Simulation summary

Compound; Symmetry; System; Method; Calculated band gap [eV]; measured
RuIr3; Pm-3m; -; BLYP; 0.00; -
Sc2AsSe; P63/mmc; -; DFT-PBEsol; 0.00; -
Ca2MgCrO6; I4/m; -; DFT (LDA); 0.60; -
InGaY4N6; Cm; -; DFT (r2SCAN); 1.46; -
GaAl6BN8; F-43m; under an applied pressure of 1.5 GPa; WC; 3.14; -
Co2N; Pnnm; ε_biax = +0.8% in the (001) plane; mBEEF; 0.00; -
TiSnTe4; P3m1; -1.5% biaxial strain in the (0001) plane; rVV10; 0.00; -
ScTiAl6; P-6m2; -; hybrid DFT (HSE06); 0.00; -
rhombohedral Sb; -; -; PBEsol+SOC; 0.00; Sb (amorphous): band gap = 0.1 eV
BeZnSe2; P3m1; -4.5% axial strain along [0001] at fixed cross-section; RS-DDH; 3.74; -
Au4BrCl3; Amm2; -; DFT (r2SCAN); 0.98; -
VMo2Mn; F-43m; -; AM05; 0.00; -
SrCaPb2TeSeS2; Pm; -; HSEsol; 2.08; -
TaZn2Si; P4/mmm; -; hybrid DFT (HSE06); 0.00; -
YAgOS; R-3m; -; DFT (LDA); 0.87; -
LuIr; P63/mmc; -; AM05; 0.00; -